DFT results

[rev-vdW-DF2] reaction SiCl3CH3* → CH3* + SiCl3* on Ni-terminated δ-Ni2Si(100) (axes b < a < c) (remark: not checked against measurements): reaction energy relative to isolated adsorbed species, without coadsorbate interactions = -0.26 eV
[r2SCAN meta-GGA] a-InGaZnO4 at a low density of 5.24 g/cm³, In atom (neighbours O at 2.06, 2.08, 2.16, 2.16 and 2.23 Å; nearest metal In at 3.21 Å; 4.41 Å from the defect) at an O vacancy (charge +1; the missing O was bonded to 1 In and 2 Zn; nearest metals Zn at 2.0 Å, In at 2.2 Å, Zn at 2.9 Å, Ga at 3.1 Å and Ga at 3.3 Å) (remark: not checked against measurements; a learned potential made the glass; it may ionize in a larger cell; this method's Ga and In couplings were 30 to 70% too small in two measured radicals; the isotropic part lacks core polarization; this form is never the stable one in HSE06): isotropic hyperfine constant A_iso of ¹¹⁵In = 250 MHz, weakest principal hyperfine coupling to the indium-115 nucleus = 248 MHz, ¹¹⁵In HFCC (intermediate-magnitude principal component) = 249 MHz, ¹¹⁵In A-tensor principal value (largest by absolute value) = 251 MHz
[ωB97M-V//ωB97X-D3(BJ)] gaseous ScCl3(C2H4), name: trichloro(ethylene)scandium: contribution of chlorine 3p atomic orbitals to the molecular orbital that loses an electron on vertical ionization = 100 %, RMS radius of the vertically ionized orbital = 2.5 angstrom
[r2SCAN on r2SCAN+rVV10 geometries] hydroxylated monoclinic HfO2 (-111) facet with 2.3 terminal OH and 2.3 μ-OH groups per nm², C atom (bonded to 3 F and C; one of 2 alike) of intact adsorbed hexafluoroacetylacetone (enol), at a coverage of 0.76/nm² (remark: at best metastable, as a reacted form is lower; a bond of the surface opens): Bader effective charge of carbon in the ground state = 1.82 e, Bader charge of C with the core hole (hole charge included) = 0.91 e, adsorbate's uptake of Bader electrons in response to core ionisation (overstates the charge transfer) = 0.19, initial-state C 1s CLS range over like atoms (max − min) = 0.14 eV
[optB88-vdW//rev-vdW-DF2] COOH* → CO2* + H* on Mo(110) precovered with 10.7 O/nm², in-plane cell area 1.12 nm² (remark: the same calculation in rev-vdW-DF2 missed its lab check on clean surfaces' barriers; the layer rearranges into a lower form than its reference; the layer has a lower arrangement that the search missed; the barrier may be far too high, as the path may not begin at the reactant's lowest pose; the layer rearranges into a higher form than its reference, and a lower one may exist): reverse activation energy relative to the separately adsorbed products = 1.29 eV
[r2SCAN-D4//ωB97X-D3(BJ)] gas-phase dissociation RhCp(CO)(PMe3) → Rh(CO)(PMe3) + Cp (remark: not checked against measurements): bond strength (BDE, 0 K) = 3.83 eV
[LAK on r2SCAN geometries] amorphous In-Ga-Zn-O (In:Ga:Zn = 3:1:2), In atom (with a share of the trapped electrons; neighbours O at 2.18, 2.21, 2.27, 2.29 and 2.33 Å; nearest metal In at 2.88 Å; 3.69 Å from the defect) at interstitial H (charge -1; as a hydroxyl; nearest metals Zn at 2.3 Å, Zn at 2.5 Å, In at 2.8 Å, In at 2.8 Å and Zn at 2.9 Å) (remark: such values missed their lab check, which had only other elements; a learned potential made the glass; it may ionize in a larger cell; metals trap two of the electrons, and in HSE06 such forms are almost never as stable as charge +1): ¹¹⁵In NQCC (C_Q) = -118 MHz, quadrupolar asymmetry = 0.04
[ωB97X-D3(BJ)] gaseous Me2SO2⁺, doublet, cation of: dimethyl sulfone: zero-point energy = 2.264 eV
[r2SCAN+rVV10] 5-atom Ir cluster on TiN(111), with a full layer of O in the places of the next N, and H on one O in three, energetically best mounded or standing shape (remark: the program warned about an electronic state; an idealized termination): minimum Ir–Ir distance within the cluster = 2.33 angstrom, shortest distance to a surface O atom = 2.05 angstrom, Q_Bader of the cluster = 0.44 e, total Hirshfeld spin moment of the cluster = 3.7 μ_B, cluster–support adhesion energy, E_adh (gas-phase cluster fixed in the adsorbed geometry as reference, positive for binding) = 3.68 eV
[DD-PBE0 on r2SCAN+rVV10 geometries] Zr-alloyed anatase TiO2 with 6 Zr on the Ti sublattice per 8 formula units, stress-free P-1 structure, one SQS configuration (remark: not checked against measurements): calculated Eg = 4.74 eV
[ωB97M-V//r2SCAN+rVV10] fluorine-passivated α-Al2O3(0001) with 15.3 fluorine atoms per nm², reaction Al* + 3 F* + 3 Hhfac(g) → Al vacancy + Al(hfac)3(g) + 3 HF(g) at a top Al atom (originally bonded to 3 O and 3 F), surface area of 1.37 nm² per cell (remark: r2SCAN+rVV10 missed its lab check on which materials etch): overall ΔE per removed atom = 3.08 eV
[r2SCAN meta-GGA] LiTaO3 [R3c], LiNbO3 prototype, uniaxial deformation normal to the (10-10) plane, zero transverse strain: stored elastic energy at 1.2% elongation = 0.9 meV/atom, stored elastic energy at 3% elongation = 6.2 meV/atom, stored elastic energy at 6% elongation = 23.5 meV/atom, stored elastic energy at 7.5% elongation = 35.2 meV/atom, stored elastic energy at 8.1% elongation = 40.0 meV/atom, stored elastic energy at 8.6% elongation = 44.9 meV/atom
[scalar-relativistic ωB97M-V] two-atom system of uncharged He and Al in free space, lowest electronic state found, relative to the separated-atom limit (remark: not checked against measurements): energy relative to the separated atoms at R = 1.2 Å = 4.569 eV, energy relative to the separated atoms at R = 1.3 Å = 3.197 eV, energy relative to the separated atoms at R = 1.4 Å = 2.307 eV, energy relative to the separated atoms at R = 1.5 Å = 1.708 eV, energy relative to the separated atoms at R = 1.6 Å = 1.288 eV, energy relative to the separated atoms at R = 1.8 Å = 0.750 eV
[transition-state theory on HSE06-D3(BJ)//r2SCAN+rVV10] bare Si(100) in the p(2×2) buckled-dimer reconstruction, reaction Si2H6 → SiH2(SiH3)* + H*, supercell area 1.18 nm², p_gas = 10 Pa (remark: r2SCAN+rVV10 missed its lab check on sticking probabilities; a lower path may exist; the product can fall back, so it assumes a further step that takes 1 s): common logarithm of the net per-site reaction rate in s⁻¹ at 150 °C, competition from other reactions ignored = 4.5, common logarithm of the net per-site reaction rate in s⁻¹ at 250 °C, competition from other reactions ignored = 4.4, common logarithm of the net per-site reaction rate in s⁻¹ at 350 °C, competition from other reactions ignored = 4.2, common logarithm of the net per-site reaction rate in s⁻¹ at 450 °C, competition from other reactions ignored = 3.2
[r2SCAN+rVV10] an O dangling bond (backed by one Si) near the interface of SiO2 on Si(001), 3.8 Å into the amorphous SiO2 from interface 1, total charge 0, reaction: O-H + H′2 → O-H′ + HH′ (remark: one path at one site in one model; the reactants have a lower arrangement; the same calculation in HSE06 missed its lab check): forward activation energy = 2.72 eV, reaction energy (negative = exothermic) = -0.06 eV
[r2SCAN+rVV10] wurtzite Al0.67Sc0.33N with Y on 16.7% of the cation sites, (0001) film at -2% biaxial strain, one quasi-random Al24Sc16Y8N48 cell: theoretical density = 3.830 g/cm^3, effective frequency of polar phonons polarised perpendicular to c = 566 cm-1, effective IR-active phonon frequency for E ∥ c = 454 cm-1
[r2SCAN+rVV10] Sr/Ta co-doped tetragonal ZrO2 (P42/nmc) with 3.12% Sr and 6.25% Ta on the cation sites, stress-free, Zr29Ta2SrO64 SQS supercell, one configuration: mean Z* of Ta = 6.20 e, mean Z* of Zr = 5.46 e, mean Z* of Sr = 2.57 e, mean Z* of O = -2.71 e
[r2SCAN+rVV10//rev-vdW-DF2] reaction Ta(CH3C(CH2)(CH3)N)(N(CH3)2)3* → Ta(N(CH3)2)3* + CH3C(CH2)(CH3)N* on Al-terminated Al3Ta(110) (remark: this method puts whole depositions too far uphill): reaction energy relative to isolated adsorbed species, without coadsorbate interactions = 0.67 eV
[r2SCAN+SOC + Boltzmann transport with a constant mean free path] YCuAs2 [P4/nmm], r2SCAN-optimized geometry (remark: not checked against measurements): orbital contribution to the transverse MR ratio (3-axis avg., B·λ = 100 T·nm) = 1.3 %, orbital contribution to the transverse MR ratio (3-axis avg., B·λ = 1000 T·nm) = 47 %, longitudinal orbital MR (three-axis average, field × mean free path = 100 T nm) = 0.31 %, longitudinal orbital MR (three-axis average, field × mean free path = 1000 T nm) = 4.7 %
[B2GP-PLYP-D3(BJ)//ωB97X-D3(BJ)] unimolecular decomposition of SiFBr(g) to SiBr(g) and F(g) (remark: not checked against measurements): bond strength (BDE, 0 K) = 6.20 eV
[HSE06 hybrid DFT] Hf_Mo defect in a free-standing 2H-MoTe2 monolayer (remark: such sites, shapes and spins missed their lab check): d(Hf–Te) to the nearest neighbour at q = +1 = 2.83 angstrom, Bader charge on Hf (q = +1) = 1.71 e, d(Hf–Te) to the nearest neighbour at q = 0 = 2.81 angstrom, Bader charge on Hf (q = 0) = 1.69 e, total spin magnetization for charge state -1 = 1 μ_B, d(Hf–Te) to the nearest neighbour at q = -1 = 2.80 angstrom
[r2SCAN (VASP)] AlN [F-43m], Y on Al's site at the intrinsic stacking fault on (111), charge 0, relative to its site in the bulk (remark: not checked against measurements): E_seg (hexagonal stacking, 0.3 Å from the fault midplane toward the cation face) = -0.067 eV, relative defect energy ΔE at a hexagonal (h) site 2.2 Å from the fault mid-plane towards the anion-polar face = 0.044 eV, E_site at d = 2.8 Å from the fault center (cation-face side, cubic layer) = -0.142 eV, site energy at 4.7 Å from the fault center toward the anion face (cubic stacking) = -0.032 eV, site energy at 12.3 Å from the fault center toward the anion face (cubic stacking) = -0.002 eV
[r2SCAN+rVV10//rev-vdW-DF2] Rh(111) with adsorbed cyclo-C(CHCH)CHCHCHCH (remark: the same calculation in rev-vdW-DF2 missed its lab check; the slab's lower magnetic state isn't used): formation energy referenced to gas-phase CH4 and H2 = 6.14 eV
[r2SCAN+rVV10] N2 adsorbed on fluorinated β-Ga2O3(010), with 2.9 terminal F and 8.7 bridging F per nm², coverage 0.73 per nm², intact (remark: the surface is metastable, as it has a lower form): minimum N-Ga distance between adsorbate N and surface Ga = 2.26 angstrom, largest change in N–N bond distance upon adsorption = -0.002 angstrom